Simulation summary

According to HSE06 on r2SCAN geometries, an O atom (bonded to 2 In and 2 Zn; 3.59 Å from the defect) at an O vacancy holding one H (charge -1; as H on metal; the missing O was bonded to 1 In, 1 Ga and 1 Zn; nearest metals Zn at 1.6 Å, In at 2.0 Å, Ga at 2.5 Å, Zn at 3.1 Å and Zn at 3.5 Å) in a-InGaZnO4 obtained at a quenching rate of 270 K ps⁻¹ (remark: such values missed their lab check; a learned potential made the glass; it may ionize in a larger cell; metals trap two of the electrons, and in HSE06 such forms are almost never as stable as charge +1; includes a lasting rearrangement of the glass) has an oxygen-17 quadrupolar coupling C_Q of 1.51 MHz.